DFT results

We ran DFT-r2SCAN on the H-vacancy pair (H_i–V_Si) in alpha-quartz SiO2 [P3221, No. 154] (charge +1, C1 symmetry, atom: the defect's H, with 1 O as neighbours) (remark: further local modes may be missing; may depend on the cell's size and k-points) and found that its H···O distance to the nearest acceptor that the O–H bond points toward is 2.12 angstrom, its O···O distance to the nearest acceptor that the O–H bond points toward is 2.78 angstrom and its O–H···O bond angle for the closest acceptor that O–H points towards is 124 °.